NaSn2As2 in R-3m; r²SCAN+rVV10; ε_2 at 3 eV excluding the intraband (Drude) term 15; ε_2 at 5 eV excluding the intraband (Drude) term 8.9
Ga4Al2Bi in C2/m; DFT-r2SCAN; ε_2 at 0.5 eV excluding the intraband (Drude) term 173; ε_2 at 0.75 eV excluding the intraband (Drude) term 134; ε_2 at 1 eV excluding the intraband (Drude) term 105; ε_2 at 1.25 eV excluding the intraband (Drude) term 73; ε_2 at 1.5 eV excluding the intraband (Drude) term 54; ε_2 at 2 eV excluding the intraband (Drude) term 27
SrIrPtAl5 in Imm2; DFT-r2SCAN; ε_2 at 0.5 eV excluding the intraband (Drude) term 49; ε_2 at 0.75 eV excluding the intraband (Drude) term 36; ε_2 at 1 eV excluding the intraband (Drude) term 31; ε_2 at 1.25 eV excluding the intraband (Drude) term 32; ε_2 at 1.5 eV excluding the intraband (Drude) term 25; ε_2 at 2 eV excluding the intraband (Drude) term 12
Mg₂Pd₃Zn in Cmmm, no. 65; DFT-r2SCAN; ε_2 at 0.5 eV excluding the intraband (Drude) term 40; ε_2 at 0.75 eV excluding the intraband (Drude) term 27; ε_2 at 1 eV excluding the intraband (Drude) term 19; ε_2 at 1.25 eV excluding the intraband (Drude) term 14; ε_2 at 1.5 eV excluding the intraband (Drude) term 12; ε_2 at 2 eV excluding the intraband (Drude) term 9.5
Cs₅Hg₁₉ in I4/m, no. 87; DFT-r2SCAN; ε_2 at 3 eV excluding the intraband (Drude) term 13; ε_2 at 5 eV excluding the intraband (Drude) term 2.7
Ca₃RhIn₂ in C2/c, no. 15; DFT-r2SCAN; ε_2 at 3 eV excluding the intraband (Drude) term 8.5; ε_2 at 5 eV excluding the intraband (Drude) term 4.8
V₂CuAl in I4/mmm, no. 139; DFT-r2SCAN; ε_2 at 0.5 eV excluding the intraband (Drude) term 41; ε_2 at 0.75 eV excluding the intraband (Drude) term 24; ε_2 at 1 eV excluding the intraband (Drude) term 19; ε_2 at 1.25 eV excluding the intraband (Drude) term 19; ε_2 at 1.5 eV excluding the intraband (Drude) term 15; ε_2 at 2 eV excluding the intraband (Drude) term 26
Y₆Mg₂ON in Fm-3m, no. 225; DFT-r2SCAN; ε_2 at 3 eV excluding the intraband (Drude) term 10; ε_2 at 5 eV excluding the intraband (Drude) term 3.5
Sc₅SeS₄ in Immm, no. 71; DFT-r2SCAN; ε_2 at 3 eV excluding the intraband (Drude) term 0.55; ε_2 at 5 eV excluding the intraband (Drude) term 5.1
LaMgCu₁₀ in Pmmm, no. 47; DFT-r2SCAN; ε_2 at 3 eV excluding the intraband (Drude) term 10; ε_2 at 5 eV excluding the intraband (Drude) term 5.4
NbIrIn in P-62m, no. 189; DFT-r2SCAN; ε_2 at 0.5 eV excluding the intraband (Drude) term 27; ε_2 at 0.75 eV excluding the intraband (Drude) term 18; ε_2 at 1 eV excluding the intraband (Drude) term 19; ε_2 at 1.25 eV excluding the intraband (Drude) term 25; ε_2 at 1.5 eV excluding the intraband (Drude) term 31; ε_2 at 2 eV excluding the intraband (Drude) term 33
TiTaB₂ in Amm2, no. 38; DFT-r2SCAN; ε_2 at 3 eV excluding the intraband (Drude) term 15; ε_2 at 5 eV excluding the intraband (Drude) term 11